Relaxed structures from a DFT study of Cl substituting for Si at the (114)[1-10] symmetric tilt grain boundary in C11b MoSi2

They can include metastable forms and reference structures, such as a clean host or a free molecule. Learned potentials proposed many of the starting structures, and made any amorphous part.

A slab (1 Cl, 48 Mo and 95 Si atoms, net moment 1.6 μB), relaxed in r2SCAN with the first 24 atoms held:
144
Lattice="6.792 -5.9819 0 6.792 5.9819 0 0 0 35.92" pbc="T T F"
Si 2.052 0.13 16.226
Si 6.58 0.13 16.226
Si 11.108 0.13 16.226
Si 6.548 -2.53 16.537
Si 4.284 3.452 16.537
Si 8.812 3.452 16.537
Mo 6.553 -5.111 17.121
Mo 4.289 0.871 17.121
Mo 8.817 0.871 17.121
Si 4.532 -1.551 17.494
Si 9.06 -1.551 17.494
Si 6.796 4.431 17.494
Si 7.612 -3.339 18.455
Si 5.348 2.643 18.455
Si 9.876 2.643 18.455
Mo 2.321 -0.945 18.718
Mo 6.849 -0.945 18.718
Mo 11.377 -0.945 18.718
Si 2.659 1.523 19.21
Si 7.187 1.523 19.21
Si 11.715 1.523 19.21
Si 4.719 -1.729 19.872
Si 9.247 -1.729 19.872
Si 6.983 4.253 19.872
Si 4.335 -2.67 6.517
Si 6.352 3.281 6.511
Mo 2.043 0.896 6.908
Mo 6.603 0.899 6.914
Mo 11.076 0.914 6.906
Si 6.621 -1.634 7.281
Si 11.038 -1.612 7.279
Si 2.037 -1.545 7.253
Si 8.839 1.761 7.641
Si 6.575 -4.226 7.658
Si 4.307 1.744 7.673
Mo 4.343 -0.814 8.27
Mo 8.84 -0.764 8.291
Mo 6.548 5.166 8.265
Si 8.838 -3.302 8.64
Si 4.318 -3.41 8.811
Si 6.594 2.575 8.806
Si 2.051 0.073 9.223
Si 6.573 0.036 9.255
Si 11.111 0.039 9.251
Mo 6.569 -2.513 9.731
Mo 4.323 3.471 9.728
Mo 8.842 3.483 9.705
Si 6.585 -5.053 10.198
Si 4.308 0.931 10.202
Si 8.845 0.913 10.21
Si 8.843 -1.657 10.676
Si 4.319 -1.644 10.691
Si 6.575 4.338 10.688
Mo 2.051 1.772 11.21
Mo 6.585 1.769 11.23
Mo 11.102 1.77 11.232
Si 2.05 -0.788 11.703
Si 6.585 -0.792 11.709
Si 11.103 -0.79 11.707
Si 6.581 -3.365 12.181
Si 4.315 2.618 12.18
Si 8.844 2.622 12.181
Mo 4.315 0.061 12.679
Mo 8.843 0.061 12.686
Mo 13.371 0.061 12.679
Si 4.315 -2.51 13.211
Si 8.842 -2.508 13.203
Si 6.577 3.473 13.21
Si 2.05 0.91 13.666
Si 6.579 0.902 13.681
Si 11.106 0.902 13.681
Mo 2.054 -1.633 14.18
Mo 6.581 -1.637 14.183
Mo 11.11 -1.636 14.182
Si 6.582 -4.228 14.677
Si 4.316 1.754 14.677
Si 8.845 1.756 14.677
Si 4.311 -0.773 15.112
Si 8.839 -0.775 15.114
Si 6.576 5.209 15.112
Mo 4.327 -3.342 15.63
Mo 8.855 -3.342 15.626
Mo 6.591 2.64 15.629
Mo 7.045 -5.198 20.283
Mo 4.781 0.783 20.281
Mo 9.309 0.784 20.283
Si 6.971 -2.632 20.783
Si 4.707 3.349 20.782
Si 9.236 3.349 20.783
Si 2.488 -0.047 21.236
Si 7.016 -0.047 21.236
Si 11.543 -0.046 21.236
Mo 4.738 -3.473 21.734
Mo 9.266 -3.474 21.733
Mo 7.002 2.509 21.734
Si 4.745 -0.902 22.274
Si 9.273 -0.902 22.273
Si 7.008 5.08 22.273
Si 7.003 -4.332 22.714
Si 4.739 1.648 22.711
Si 9.267 1.65 22.714
Mo 2.484 -1.769 23.215
Mo 7.014 -1.769 23.214
Mo 11.541 -1.771 23.211
Si 2.479 0.788 23.736
Si 7.008 0.789 23.738
Si 11.535 0.788 23.737
Si 4.747 -2.623 24.205
Si 9.274 -2.627 24.199
Si 7.012 3.356 24.201
Mo 0.22 -0.057 24.688
Mo 4.745 -0.058 24.688
Mo 9.271 -0.058 24.687
Si 7.009 -3.469 25.231
Si 4.747 2.51 25.219
Si 9.277 2.512 25.233
Si 2.483 -0.902 25.71
Si 7.007 -0.903 25.712
Si 11.538 -0.9 25.709
Mo 2.484 1.645 26.194
Mo 7.006 1.647 26.198
Mo 11.537 1.649 26.186
Si 4.752 -1.755 26.71
Si 9.27 -1.775 26.678
Si 7.008 4.208 26.683
Si 7.036 -5.215 27.121
Si 4.749 0.772 27.117
Si 9.283 0.767 27.117
Mo 7.002 -2.636 27.638
Mo 9.283 3.348 27.646
Mo 4.742 3.35 27.613
Si 11.528 -0.094 28.249
Si 2.48 -0.062 28.294
Si 6.996 -0.072 28.275
Si 4.692 -3.419 28.633
Si 9.241 -3.414 28.642
Si 6.969 2.568 28.661
Mo 9.263 -0.894 29.03
Mo 7.017 5.082 29.033
Mo 4.743 -0.902 29.129
Si 6.691 -4.51 29.428
Si 4.598 1.52 29.423
Si 9.135 1.495 29.431
Cl 4.938 -1.742 31.316

A slab (48 Mo and 96 Si atoms, net moment 0.4 μB), relaxed in r2SCAN with the first 24 atoms held:
144
Lattice="6.792 -5.9819 0 6.792 5.9819 0 0 0 35.92" pbc="T T F"
Si 2.052 0.13 16.226
Si 6.58 0.13 16.226
Si 11.108 0.13 16.226
Si 6.548 -2.53 16.537
Si 4.284 3.452 16.537
Si 8.812 3.452 16.537
Mo 6.553 -5.111 17.121
Mo 4.289 0.871 17.121
Mo 8.817 0.871 17.121
Si 4.532 -1.551 17.494
Si 9.06 -1.551 17.494
Si 6.796 4.431 17.494
Si 7.612 -3.339 18.455
Si 5.348 2.643 18.455
Si 9.876 2.643 18.455
Mo 2.321 -0.945 18.718
Mo 6.849 -0.945 18.718
Mo 11.377 -0.945 18.718
Si 2.659 1.523 19.21
Si 7.187 1.523 19.21
Si 11.715 1.523 19.21
Si 4.719 -1.729 19.872
Si 9.247 -1.729 19.872
Si 6.983 4.253 19.872
Si 4.059 -2.68 6.529
Si 6.324 3.266 6.498
Mo 2.036 0.925 6.905
Mo 6.591 0.889 6.915
Mo 11.079 0.913 6.908
Si 1.996 -1.509 7.24
Si 6.607 -1.648 7.292
Si 11.036 -1.612 7.276
Si 6.571 -4.213 7.648
Si 4.303 1.744 7.681
Si 8.829 1.742 7.653
Mo 4.34 -0.815 8.266
Mo 8.838 -0.768 8.293
Mo 6.548 5.164 8.258
Si 8.834 -3.305 8.659
Si 4.35 -3.409 8.81
Si 6.592 2.578 8.8
Si 11.106 0.04 9.25
Si 2.054 0.079 9.22
Si 6.574 0.032 9.258
Mo 6.57 -2.514 9.738
Mo 4.323 3.471 9.729
Mo 8.842 3.485 9.7
Si 6.586 -5.055 10.199
Si 4.309 0.929 10.203
Si 8.846 0.913 10.21
Si 8.845 -1.655 10.681
Si 4.317 -1.644 10.688
Si 6.578 4.337 10.685
Mo 2.05 1.773 11.211
Mo 6.584 1.767 11.228
Mo 11.101 1.77 11.23
Si 2.051 -0.787 11.7
Si 6.584 -0.793 11.711
Si 11.105 -0.79 11.708
Si 6.581 -3.365 12.184
Si 4.315 2.618 12.18
Si 8.844 2.623 12.177
Mo 4.315 0.061 12.679
Mo 8.844 0.061 12.686
Mo 13.371 0.061 12.678
Si 4.315 -2.51 13.211
Si 8.842 -2.508 13.205
Si 6.577 3.473 13.209
Si 2.051 0.909 13.667
Si 6.579 0.902 13.681
Si 11.106 0.902 13.681
Mo 2.054 -1.633 14.178
Mo 6.581 -1.637 14.184
Mo 11.111 -1.636 14.182
Si 6.582 -4.228 14.677
Si 4.316 1.754 14.677
Si 8.845 1.757 14.676
Si 4.31 -0.773 15.112
Si 8.839 -0.774 15.114
Si 6.577 5.209 15.112
Mo 4.327 -3.342 15.629
Mo 8.855 -3.342 15.626
Mo 6.591 2.641 15.628
Mo 7.045 -5.199 20.283
Mo 4.782 0.784 20.283
Mo 9.309 0.784 20.283
Si 6.971 -2.633 20.78
Si 4.708 3.349 20.783
Si 9.234 3.349 20.782
Si 2.488 -0.048 21.235
Si 7.016 -0.046 21.238
Si 11.544 -0.048 21.236
Mo 4.738 -3.474 21.733
Mo 9.266 -3.474 21.733
Mo 7.002 2.509 21.735
Si 4.746 -0.903 22.272
Si 9.271 -0.903 22.272
Si 7.008 5.082 22.279
Si 7.003 -4.332 22.713
Si 4.739 1.65 22.714
Si 9.267 1.649 22.713
Mo 2.485 -1.771 23.213
Mo 7.014 -1.77 23.213
Mo 11.541 -1.771 23.216
Si 2.48 0.789 23.736
Si 7.009 0.793 23.743
Si 11.537 0.788 23.736
Si 4.745 -2.627 24.199
Si 9.275 -2.625 24.201
Si 7.011 3.357 24.205
Mo 0.216 -0.055 24.694
Mo 4.744 -0.064 24.685
Mo 9.279 -0.059 24.687
Si 7.01 -3.488 25.214
Si 4.746 2.511 25.232
Si 9.274 2.514 25.234
Si 2.474 -0.903 25.699
Si 7.01 -0.9 25.701
Si 11.541 -0.901 25.711
Mo 2.483 1.641 26.186
Mo 11.54 1.643 26.199
Mo 7.008 1.657 26.196
Si 4.75 -1.777 26.682
Si 9.25 -1.776 26.683
Si 7.004 4.23 26.696
Si 4.74 0.778 27.11
Si 9.305 0.757 27.111
Si 6.995 -5.17 27.193
Mo 7.009 -2.619 27.616
Mo 9.276 3.338 27.64
Mo 4.735 3.336 27.655
Si 2.462 -0.103 28.208
Si 7.014 -0.062 28.245
Si 11.542 -0.076 28.273
Si 4.666 -3.467 28.637
Si 9.309 -3.404 28.638
Si 6.972 2.629 28.718
Mo 4.752 -0.914 29.037
Mo 9.284 -0.889 29.041
Mo 7.009 5.109 29.024
Si 4.861 1.459 29.444
Si 8.996 1.482 29.414
Si 7.373 -4.441 29.616
Si 6.226 -2.529 30.21
